Calculated properties

α-Al2O3 (R-3c), C on Al's site next to Y on Al's site, charge 0, spin 1/2, about C1 symmetry by PBEsol on HSE06 geometries => net spin on all the Al atoms 0.06 electrons, net spin on all the C atoms 0.61 electrons, net spin on all the O atoms 0.32 electrons, net spin on all the Y atoms 0.01 electrons
wurtzite AlN, N(i)-Sc(Al), 0 charge state, S = 1/2, symmetry close to Cs by r²SCAN on HSE06 geometries => net spin on all the Al atoms 0.08 electrons, net spin on all the N atoms 0.93 electrons, net spin on all the Sc atoms -0.01 electrons